DFT-r2SCAN run on wurtzite AlN with La on 8.33% of the cation sites, with the dopants confined to every second basal plane, stress-free, Al44La4N48 cell, uniform polarization reversal through the layered hexagonal structure (remark: not checked against measurements) finished: ferroelectric switching barrier = 333.2 meV per formula unit, ΔE(reversed − initial), same dopant site occupancy = 0.0 meV per formula unit, spontaneous polarization Ps (half the switched charge along c) = 128.3 μC/cm2